transition-state theory on HSE06-D3(BJ)//r2SCAN+rVV10 predicts that RuO4 adsorbed on a full inhibitor layer of butyltrihydroxysilane (bound by Si(nBu)(OH)3 + H* → SiC4H11O2* + H2O; 2.8 per nm²) on a-SiO2 with a surface OH coverage of 4.1 per nm² (1.45 nm² of surface per supercell) (remark: not checked against measurements; one patch of a glass that a learned potential made; the slab has a lower form; with estimated vibrations) has a Arrhenius activation energy of molecular desorption (250 °C) of 0.37 eV, a log10 of the rate constant of molecular desorption in s⁻¹ (150 °C) of 11.0, a log10 of the rate constant of molecular desorption in s⁻¹ (250 °C) of 11.9 and a log10 of the rate constant of molecular desorption in s⁻¹ (350 °C) of 12.4.